monoclinic MoRu₂IrO₈ (molybdenum ruthenium iridium oxide) (Pm) by DFT (r2SCAN) => cell volume per atom 10.7 Å3/atom
NiCo3Si8 (Cmmm), neutral Co-on-Si antisite (next to 4 Co), 24-atom cell, from the pure elements by MACE-MPA-0 (machine-learned potential) => E_form 0.96 eV
(112̄0) trigonal In₂AlP₂As surface (P3m1), 4.2 Å film by DFT-PBE => VBM depth below vacuum 5.50 eV
sinoite (disilicon dinitride oxide), (010) facet, 5.5 Å film by PBE0@PBE => calculated minimum vertical band gap 4.851 eV